elementary step CH₂NH* + * → CH₂* + NH* on Ru(101̄1)
functional: RPBE//rev-vdW-DF2
Ea from the adsorbed reactant: 1.17 eV
apparent activation energy relative to the gas-phase reactant: -0.29 eV

the reaction CHC* → CH* + C* on Mo(321)
functional: RPBE//rev-vdW-DF2
Ea from the adsorbed reactant: 1.37 eV